Simulation summary

Q: What does PBE give for CdMg3S3Se (P3m1)?
A: The computed direct band gap is 2.200 eV.

Task: estimate the PBEsol result for VMoN2 (P4/mmm) (at 6 GPa) (remark: doubtful).
Answer: magnetic moment 0.07 μB per atom

Q: What does PBE give for Hf2WTi2C5 (R3m, No. 160) (+1.5% uniaxial strain along [1-100])?
A: The volume per atom is 11.2 Å³/atom.

Q: What does PBE give for an isolated sheet of InSbS3?
A: The mean in-plane stiffness (2D Young's modulus) is 20.73 N/m.